Calculated properties

When a rhenium-on-aluminum substitution in CuAl2O4 spinel (1 in 8) is calculated with DFT (PBEsol) (remark: doubtful), the electronic density of states near the Fermi level (within about 0.4 eV) is 0.451 states/eV per atom, the total spin moment per cell is 0.001 Bohr magnetons and the largest single-site spin moment (m_max) is 0.782 Bohr magnetons.
When Sn substituting for Mg (4-fold site) in Ba2Mg3In4Al in C222 (1 in 9) is calculated with TM, the electronic density of states near the Fermi level (within about 0.4 eV) is 0.428 states/eV per atom.